Crystal, Symmetry, Theory, "abs. cross section per particle volume (small sphere in water, 400–700 nm) [μm²/μm³]", "abs. cross section per particle volume (small sphere in water, 700–1350 nm) [μm²/μm³]"
SrAg4Bi, "F-43m, no. 216", DFT-r2SCAN, 15, 3.1